Simulation summary

| Formula | Symmetry | System | Functional | Remark | Result | measured |
|---|---|---|---|---|---|---|
| RbLiO | Pnma | - | r²SCAN | - | mass density 3.56 g/cc; signed distance to the hull of all other phases (positive above) 0 meV atom⁻¹; cohesion energy 3.24 eV atom⁻¹ | - |
| Co3Ti2Si | P63/mmc | (11-22)-oriented surface | r²SCAN | - | work function φ 4.3 eV | - |
| Sc3CsS5 | P21/m | - | r²SCAN+rVV10 | - | total magnetic moment per atom 0.0 μB/atom | - |
| Ni8In4MoTe8 | P63/mmc | - | r²SCAN+rVV10 | - | mass density 8.04 g/cc; signed distance to the hull of all other phases (positive above) 35 meV atom⁻¹; cohesion energy 3.84 eV atom⁻¹; electronic DOS g(EF) 0.59 per eV per atom | - |
| Bi2NiTb5 | Pnma | (011)-oriented surface | r²SCAN | - | work function φ 3.3 eV | - |
| Ti3LiCN3 | Pm-3m | - | r²SCAN | - | modulus of elasticity in shear 199 GPa; elastic modulus (E) 475 GPa | - |
| AlSi2C2N | Cmc21 | - | r²SCAN | - | smallest principal value of the conduction-band effective mass tensor 0.29 m₀; effective electron mass mn* in the direction of largest mass 0.53 m₀; splitting between the lowest and next conduction bands at the conduction band minimum 0.00 eV; minimum energy separation to the next conduction band for states near the CBM 0.00 eV; energy of the lowest opposite-spin conduction state above the conduction band minimum 0.00 eV; effective hole mass mh* along the direction of smallest mass 0.43 m₀ | - |
| magnesium telluride (MgTe) | P42/mnm | - | HSE | - | calculated band gap 3.3 eV | MgTe (zincblende, F-43m): band gap 3.4 eV (direct, low temperature) |
| V2InO5 | Cmcm | - | r²SCAN | - | V/N 12 Å³/atom | - |
| Rh2LiO4 | P21/c | - | r²SCAN | - | modulus of elasticity in shear 66 GPa; elastic modulus (E) 174 GPa | - |
| TcTa7HfCu7N16 | C2/m | (110)-oriented surface | r²SCAN | may be polar | E_surf 1.5 J m⁻² | - |
| Ge4Te3Se4 | P-3 | - | r²SCAN+rVV10 | - | mass density 5.36 g/cc; signed distance to the hull of all other phases (positive above) 73 meV atom⁻¹; cohesion energy 3.26 eV atom⁻¹ | - |